Calculated properties

When KCoAs (potassium cobalt arsenide) (No. 129) is calculated with DFT-r2SCAN, the bulk modulus B0 is 13 GPa.
We ran DFT-HSE06 on Pt3SnO8 (platinum tin oxide) (No. 10) and found that its theoretical direct band gap is 2.71 eV.
When scheelite LLF is calculated with HSE06, on the structure from r2SCAN, the high-frequency dielectric constant (HSE06) is 2.20.
We ran DFT-r2SCAN on the (010) face of Sc2NiS (scandium nickel sulfide) (No. 63) (spin-restricted) and found that its work function φ is 3.33 eV.
We ran r2SCAN+rVV10 on TiTaS4 (titanium tantalum sulfide) (No. 10) and found that its current spin polarization (I_maj − I_min)/(I_maj + I_min) is 0.00 %, its root mean square Fermi velocity is 5.07 10⁵ m/s, its minimum plasma energy ħω_p over all directions is 1.24 eV, its ρ0λ is 20.2 10⁻¹⁶ Ω m², its ρ × λ (best axis) is 12.8 10⁻¹⁶ Ω m² and its resistivity × electron MFP, worst axis is 156.9 10⁻¹⁶ Ω m².
We ran DFT-r2SCAN on Mn4CuGa2 (I4/mmm) and found that its formation energy per atom is -0.13 eV per atom.
We ran DFT-r2SCAN on BaSnIr2O6 (C2/m) and found that its density is 7.75 g/cc, its energy above the convex hull of competing phases is 133 meV per atom and its cohesive energy is 5.18 eV per atom.
When Au2Si (gold silicide) (No. 225) is calculated with DFT-PBEsol, the theoretical band-gap energy is 0.00 eV.